DFT results

Task: estimate the r2SCAN result for V5WAl2 [P-4m2].
Answer: Vzz(W) 15.0 ×10²¹ V/m², EFG asymmetry parameter η at the W site 0.00, Vzz(Al) -0.66 ×10²¹ V/m², EFG asymmetry parameter η at the Al site 0.65, unsigned quadrupole coupling constant (QCC) of Al 2.34 MHz and highest nuclear quadrupole resonance frequency of aluminum 0.657 MHz

Q: What does r2SCAN give for Ba3Sr4Au4 [Immm]?
A: The Vzz(Sr) is 2.08 ×10²¹ V/m², the EFG asymmetry parameter η at the Sr site is 0.59, the unsigned quadrupole coupling constant (QCC) of Sr is 15.3 MHz and the highest nuclear quadrupole resonance frequency of strontium is 2.48 MHz.

Q: What does r2SCAN give for Ni5Zn4In [P4/mmm]?
A: The Vzz(In) is -4.79 ×10²¹ V/m², the EFG asymmetry parameter η at the In site is 0.00, the unsigned quadrupole coupling constant (QCC) of In is 89.4 MHz and the highest nuclear quadrupole resonance frequency of indium is 14.9 MHz.

Task: estimate the r2SCAN result for Y2Pd3 [Immm].
Answer: Vzz(Y) -3.64 ×10²¹ V/m² and EFG asymmetry parameter η at the Y site 0.86

Task: estimate the r2SCAN result for YbNi2Ge [P6_3/mmc].
Answer: Vzz(Ni) 2.65 ×10²¹ V/m², EFG asymmetry parameter η at the Ni site 0.00, unsigned quadrupole coupling constant (QCC) of Ni 10.4 MHz, highest nuclear quadrupole resonance frequency of nickel 5.18 MHz, Vzz(Ge) 12.1 ×10²¹ V/m² and EFG asymmetry parameter η at the Ge site 0.00

Task: estimate the r2SCAN result for YbZn13 [Fm-3c].
Answer: Vzz(Yb) 0.00 ×10²¹ V/m²

Task: estimate the r2SCAN result for VPtGe [P2_1/m].
Answer: Vzz(V) -0.53 ×10²¹ V/m², EFG asymmetry parameter η at the V site 0.52, unsigned quadrupole coupling constant (QCC) of V 0.668 MHz, highest nuclear quadrupole resonance frequency of vanadium 0.139 MHz, Vzz(Ge) -8.09 ×10²¹ V/m² and EFG asymmetry parameter η at the Ge site 0.33

Task: estimate the r2SCAN result for MnC4N6 [Pnnm].
Answer: Vzz(Mn) 5.56 ×10²¹ V/m², EFG asymmetry parameter η at the Mn site 0.01, unsigned quadrupole coupling constant (QCC) of Mn 44.4 MHz, highest nuclear quadrupole resonance frequency of manganese 13.3 MHz, Vzz(C) -2.56 ×10²¹ V/m² and EFG asymmetry parameter η at the C site 0.07

Q: What does r2SCAN give for LaAgOTe [P4/nmm]?
A: The Vzz(O) is 0.09 ×10²¹ V/m², the EFG asymmetry parameter η at the O site is 0.00, the unsigned quadrupole coupling constant (QCC) of O is 0.055 MHz, the highest nuclear quadrupole resonance frequency of oxygen is 0.017 MHz, the Vzz(Te) is 16.8 ×10²¹ V/m² and the EFG asymmetry parameter η at the Te site is 0.00.

Task: estimate the r2SCAN result for Sc3RuIn3Si2 [P-62m].
Answer: Vzz(Si) -2.02 ×10²¹ V/m² and EFG asymmetry parameter η at the Si site 0.00

Task: estimate the r2SCAN result for Hf2TiRu3 [P4/mmm].
Answer: Vzz(Ti) -0.49 ×10²¹ V/m², EFG asymmetry parameter η at the Ti site 0.00, unsigned quadrupole coupling constant (QCC) of Ti 2.90 MHz and highest nuclear quadrupole resonance frequency of titanium 0.621 MHz

Q: What does r2SCAN give for SrCu2Sb2 [I4/mmm]?
A: The Vzz(Sr) is 0.31 ×10²¹ V/m², the EFG asymmetry parameter η at the Sr site is 0.00, the unsigned quadrupole coupling constant (QCC) of Sr is 2.32 MHz, the highest nuclear quadrupole resonance frequency of strontium is 0.387 MHz, the Vzz(Cu) is -0.57 ×10²¹ V/m² and the EFG asymmetry parameter η at the Cu site is 0.00.

Task: estimate the r2SCAN result for MgAgSn [I4/mmm].
Answer: Vzz(Mg) 0.11 ×10²¹ V/m², EFG asymmetry parameter η at the Mg site 0.00, unsigned quadrupole coupling constant (QCC) of Mg 0.546 MHz, highest nuclear quadrupole resonance frequency of magnesium 0.164 MHz, Vzz(Ag) 0.97 ×10²¹ V/m² and EFG asymmetry parameter η at the Ag site 0.00

Task: estimate the r2SCAN result for BaCa10Mg2 [Fmmm].
Answer: Vzz(Ba) -2.12 ×10²¹ V/m², EFG asymmetry parameter η at the Ba site 0.51, unsigned quadrupole coupling constant (QCC) of Ba 12.1 MHz, highest nuclear quadrupole resonance frequency of barium 6.29 MHz, Vzz(Mg) 0.59 ×10²¹ V/m² and EFG asymmetry parameter η at the Mg site 0.40

Task: estimate the r2SCAN result for BaI2·2H2O [C2/c].
Answer: Vzz(Ba) 8.80 ×10²¹ V/m², EFG asymmetry parameter η at the Ba site 0.74, unsigned quadrupole coupling constant (QCC) of Ba 50.2 MHz, highest nuclear quadrupole resonance frequency of barium 27.3 MHz, Vzz(O) -13.7 ×10²¹ V/m² and EFG asymmetry parameter η at the O site 0.80

Q: What does r2SCAN give for Cr3CoN [Cmcm]?
A: The Vzz(Co) is -4.47 ×10²¹ V/m², the EFG asymmetry parameter η at the Co site is 0.69, the unsigned quadrupole coupling constant (QCC) of Co is 45.4 MHz, the highest nuclear quadrupole resonance frequency of cobalt is 9.22 MHz, the Vzz(N) is -0.49 ×10²¹ V/m² and the EFG asymmetry parameter η at the N site is 0.50.

Q: What does r2SCAN+rVV10 give for FrPbI2Br [P4/mmm]?
A: The Vzz(Fr) is -0.73 ×10²¹ V/m², the EFG asymmetry parameter η at the Fr site is 0.00, the Vzz(Pb) is 1.69 ×10²¹ V/m², the EFG asymmetry parameter η at the Pb site is 0.00, the Vzz(I) is 30.7 ×10²¹ V/m² and the EFG asymmetry parameter η at the I site is 0.06.

Q: What does r2SCAN give for Ni4GaSi [Pmc2_1]?
A: The Vzz(Ga) is 4.60 ×10²¹ V/m², the EFG asymmetry parameter η at the Ga site is 0.09, the unsigned quadrupole coupling constant (QCC) of Ga is 19.0 MHz, the highest nuclear quadrupole resonance frequency of gallium is 9.51 MHz, the Vzz(Si) is 3.03 ×10²¹ V/m² and the EFG asymmetry parameter η at the Si site is 0.04.

Task: estimate the r2SCAN+rVV10 result for NbS2I2 [C2/m].
Answer: Vzz(Nb) 6.99 ×10²¹ V/m², EFG asymmetry parameter η at the Nb site 0.15, unsigned quadrupole coupling constant (QCC) of Nb 54.1 MHz, highest nuclear quadrupole resonance frequency of niobium 9.00 MHz, Vzz(I) -40.8 ×10²¹ V/m² and EFG asymmetry parameter η at the I site 0.71

Q: What does r2SCAN give for La2Zn5Ga3 [Ibam]?
A: The Vzz(La) is 6.17 ×10²¹ V/m², the EFG asymmetry parameter η at the La site is 0.02, the unsigned quadrupole coupling constant (QCC) of La is 30.7 MHz and the highest nuclear quadrupole resonance frequency of lanthanum is 6.59 MHz.

Q: What does r2SCAN give for Y3Mg3Ir2Cu [P-62m]?
A: The Vzz(Cu) is 1.38 ×10²¹ V/m², the EFG asymmetry parameter η at the Cu site is 0.00, the unsigned quadrupole coupling constant (QCC) of Cu is 7.33 MHz and the highest nuclear quadrupole resonance frequency of copper is 3.67 MHz.

Q: What does r2SCAN+rVV10 give for Cs2LiGaAs2 [Ibam]?
A: The Vzz(As) is -12.1 ×10²¹ V/m², the EFG asymmetry parameter η at the As site is 0.24, the unsigned quadrupole coupling constant (QCC) of As is 91.3 MHz and the highest nuclear quadrupole resonance frequency of arsenic is 46.1 MHz.

Q: What does r2SCAN+rVV10 give for Y2InSe [R-3m]?
A: The Vzz(Se) is -0.30 ×10²¹ V/m² and the EFG asymmetry parameter η at the Se site is 0.00.

Task: estimate the r2SCAN result for RbGa3P6O20 [C222_1].
Answer: Vzz(Rb) -3.78 ×10²¹ V/m², EFG asymmetry parameter η at the Rb site 0.46, unsigned quadrupole coupling constant (QCC) of Rb 12.2 MHz and highest nuclear quadrupole resonance frequency of rubidium 6.32 MHz

Task: estimate the r2SCAN+rVV10 result for Rb3Mn2S4 [C2/c].
Answer: Vzz(Mn) 4.31 ×10²¹ V/m², EFG asymmetry parameter η at the Mn site 0.26, unsigned quadrupole coupling constant (QCC) of Mn 34.4 MHz and highest nuclear quadrupole resonance frequency of manganese 10.2 MHz

Q: What does r2SCAN give for AuCrSe2 [R-3m]?
A: The Vzz(Cr) is 1.43 ×10²¹ V/m², the EFG asymmetry parameter η at the Cr site is 0.00, the unsigned quadrupole coupling constant (QCC) of Cr is 5.17 MHz, the highest nuclear quadrupole resonance frequency of chromium is 2.59 MHz, the Vzz(Se) is 12.3 ×10²¹ V/m² and the EFG asymmetry parameter η at the Se site is 0.00.

Q: What does r2SCAN give for MnPdAl2 [P4/mmm]?
A: The Vzz(Mn) is -1.99 ×10²¹ V/m², the EFG asymmetry parameter η at the Mn site is 0.00, the unsigned quadrupole coupling constant (QCC) of Mn is 15.9 MHz, the highest nuclear quadrupole resonance frequency of manganese is 4.77 MHz, the Vzz(Pd) is 5.26 ×10²¹ V/m² and the EFG asymmetry parameter η at the Pd site is 0.00.

Task: estimate the r2SCAN result for Y8Zn2S [C2/m].
Answer: Vzz(Zn) 3.43 ×10²¹ V/m², EFG asymmetry parameter η at the Zn site 0.63, unsigned quadrupole coupling constant (QCC) of Zn 10.1 MHz, highest nuclear quadrupole resonance frequency of zinc 2.85 MHz, Vzz(S) 0.64 ×10²¹ V/m² and EFG asymmetry parameter η at the S site 0.30

Task: estimate the r2SCAN result for Sc4MgRhGa2 [R-3m].
Answer: Vzz(Ga) 1.48 ×10²¹ V/m², EFG asymmetry parameter η at the Ga site 0.00, unsigned quadrupole coupling constant (QCC) of Ga 6.13 MHz and highest nuclear quadrupole resonance frequency of gallium 3.07 MHz

Q: What does r2SCAN give for Sr3Cu2As4 [C2/m]?
A: The Vzz(Cu) is -5.68 ×10²¹ V/m², the EFG asymmetry parameter η at the Cu site is 0.91, the unsigned quadrupole coupling constant (QCC) of Cu is 30.2 MHz and the highest nuclear quadrupole resonance frequency of copper is 17.1 MHz.

Task: estimate the r2SCAN result for Mo3Mn3N [Fd-3m].
Answer: Vzz(Mo) -4.08 ×10²¹ V/m², EFG asymmetry parameter η at the Mo site 0.06, unsigned quadrupole coupling constant (QCC) of Mo 2.17 MHz, highest nuclear quadrupole resonance frequency of molybdenum 0.650 MHz, Vzz(N) 0.49 ×10²¹ V/m² and EFG asymmetry parameter η at the N site 0.00

Q: What does r2SCAN give for Ac2AsH2I [P-3m1]?
A: The Vzz(Ac) is 24.2 ×10²¹ V/m², the EFG asymmetry parameter η at the Ac site is 0.00, the Vzz(As) is 0.49 ×10²¹ V/m², the EFG asymmetry parameter η at the As site is 0.00, the unsigned quadrupole coupling constant (QCC) of As is 3.70 MHz and the highest nuclear quadrupole resonance frequency of arsenic is 1.85 MHz.